Computed values

GGA-PBEsol gives the orthorhombic TiNb (100) surface (space group Cmmm) (8.1 Å thick film) a density of states N(E) averaged over approximately E_F ± 0.2 eV of 1.313 states/eV per atom.
GGA-PBE predicts that the cubic Mn₃Ge (111) surface (space group Pm3̄m) (10.4 Å thick film) has a density of states N(E) averaged over approximately E_F ± 0.2 eV of 1.209 states/eV per atom, a spin polarization ratio near the Fermi energy of 13.79 % and a maximum local spin moment of 2.106 μB.
r2SCAN meta-GGA gives a (001) film of TiC (about 13 Å thick) a density of states N(E) averaged over approximately E_F ± 0.2 eV of 0.128 states/eV per atom.
GGA-PBEsol predicts that the (110) surface of Fe2CoNi2 (space group I4/mmm) (5.2 Å film) has a density of states N(E) averaged over approximately E_F ± 0.2 eV of 1.315 states/eV per atom, a spin polarization ratio near the Fermi energy of -65.16 % and a maximum local spin moment of 2.884 μB.
GGA-PBE gives the hexagonal Ti₂OS₂ (112̄0) surface (space group P6̄m2) (8.4 Å thick film) a density of states N(E) averaged over approximately E_F ± 0.2 eV of 0.346 states/eV per atom.
PBE+D3(BJ) gives rhombohedral TaSeS (space group R3m) a density of states N(E) averaged over approximately E_F ± 0.2 eV of 0.596 states/eV per atom.
optB86b-vdW gives a 2D form of monoclinic SnTaSe₄ (space group P2/m) (2L) a density of states N(E) averaged over approximately E_F ± 0.2 eV of 0.404 states/eV per atom.
DFT-LDA gives a (001) film of TiSi (about 10 Å thick, with Cu for the outermost Si) a density of states N(E) averaged over approximately E_F ± 0.2 eV of 0.965 states/eV per atom, a spin polarization ratio near the Fermi energy of 4.39 % and a maximum local spin moment of 0.088 μB.
GGA-PBEsol predicts that the B2 AlIr (110) surface (space group Pm3̄m) (19.0 Å thick film) has a density of states N(E) averaged over approximately E_F ± 0.2 eV of 0.239 states/eV per atom.
GGA-PBEsol predicts that a (100)-oriented slab of PtSi (around 11 Å in thickness) has a density of states N(E) averaged over approximately E_F ± 0.2 eV of 0.276 states/eV per atom.
GGA-PBEsol predicts that the orthorhombic PtTiSi₂ (100) surface (space group Pmn2₁) (7.1 Å thick film) has a density of states N(E) averaged over approximately E_F ± 0.2 eV of 0.698 states/eV per atom.
GGA-PBEsol gives the tetragonal NiCoBaAs₂ (100) surface (space group I4̄m2) (6.1 Å thick film) a density of states N(E) averaged over approximately E_F ± 0.2 eV of 0.568 states/eV per atom and a maximum local spin moment of 0.001 μB.